compound	symmetry	method	volume [Å³/atom]
MgCd₃S₄	R3m	PET-OMAD-S (machine-learned potential)	24.2